Calculated properties

| crystal | case | theory | remark | result |
|---|---|---|---|---|
| the gas-phase ligand exchange Mo(CH2CHCH2)Cp(CO)2 + BCl3 → MoCpCl(CO)2 + BCl2CH2CHCH2 | - | ωB97M-V//ωB97X-D3(BJ) | not checked against measurements | ΔHTS (298 K, singlet, step 2 of 2, vs. separated reactants) 26.7 kJ mol⁻¹ |
| gas-phase ligand-exchange reaction SiH₂I₂ + TiCl₄ → SiHClI₂ + TiHCl₃ | - | PBE0-D3(BJ)//ωB97X-D3(BJ) | not checked against measurements; part of the path wasn't followed, so the barrier may be higher | enthalpy of activation at 298 K measured from the separated reactants along the singlet path 91.9 kJ mol⁻¹ |
| gas-phase ligand-exchange reaction Rh(acac)(1,5-cod) + BCl₃ → Rh(1,5-cod)Cl + BCl₂OC(CH₃)(CHC(CH₃)(O)) | acac: acetylacetonate, cod: 1,5-cyclooctadiene | ωB97M-V//ωB97X-D3(BJ) | not checked against measurements | ΔHTS (298 K, singlet, step 2 of 2, vs. separated reactants) -46.0 kJ mol⁻¹ |
| gas-phase ligand-exchange reaction WBr₅ + TiCl₄ → WBr₄Cl + TiBrCl₃ | - | ωB97M-V//ωB97X-D3(BJ) | not checked against measurements; strong spin-orbit coupling is left out | relative enthalpy of the transition state at 298 K, doublet path, step 2/2, versus separated reactants -15.8 kJ mol⁻¹ |
| the gas-phase ligand exchange SiH(CH3)3 + SiCl(CH3)3 → SiHCl(CH3)2 + Si(CH3)4 | - | ωB97M-V//ωB97X-D3(BJ) | not checked against measurements | ΔHTS (298 K, singlet, step 2 of 2, vs. separated reactants) 216.2 kJ mol⁻¹ |
| gas-phase ligand exchange TiCpCl3 + AlH3 → TiHCl3 + AlH2Cp | - | CCSD(T)//ωB97X-D3(BJ) | not checked against measurements; one step's saddle wasn't found in DFT; its basis overbinds saddles with such heavy atoms, so the barrier is probably too low | ΔHTS (298 K, singlet, step 1 of 2, vs. separated reactants) 33.7 kJ mol⁻¹ |
| gas-phase ligand exchange Ni(EtCp)2 + AlCl3 → Ni(EtCp)Cl + Al(EtCp)Cl2 | - | ωB97M-V//ωB97X-D3(BJ) | not checked against measurements | enthalpy of the transition state at 298 K relative to the separated reactants for step 1 of 2 on the triplet pathway -39.2 kJ mol⁻¹ |
| vapor-phase oxidative addition (OA) step Co(CH₂CHCH₂)(CO)₂ + HI → CoH(CH₂CHCH₂)I(CO)₂ | - | ωB97M-V//ωB97X-D3(BJ) | this method missed its lab check on activation energies | ΔHTS (298 K, singlet, step 2 of 2, vs. separated reactants) -9.0 kJ mol⁻¹ |